{"formula": "RbCaAs", "sg": "P-6m2", "xc": "r²SCAN", "calculated band gap [eV]": 0.52}